First-principles data

Formula & Space group & Method & Remark & Calculated G₀W₀ quasiparticle band gap [eV] \\
\hline
Sm3ErO6 & Ia-3 & G₀W₀@r2SCAN & 4f levels left out & 5.62 \\
Ba$_{2}$LaNbO$_{6}$ & #12 & G₀W₀@r2SCAN & - & 4.95 \\